DFT-HSE06 predicts that the (10-12) surface of LaAgZnAs2 [P3m1] (ending in As over Zn, from the bulk band edges) has an electron affinity of 3.54 eV. r2SCAN+rVV10 predicts that the (100) facet of Hg3 Mg1 S4 [P$\bar{4}$3m] (terminated by a half layer of Hg over 2 S, from the bulk band edges) has an electron affinity of 5.15 eV. r2SCAN+rVV10 gives the (101) surface of CeTeCl [Pnma] (ending in CeTe over Te, from the bulk band edges) an electron affinity of 4.01 eV. DFT-HSE06 gives the (100) facet of Ir1 O6 Pd1 Sr2 [C2/m] (terminated by Sr over O, from the bulk band edges) (remark: The ionisation energy lies outside the usual range, so it may be wrong) an electron affinity of 0.63 eV.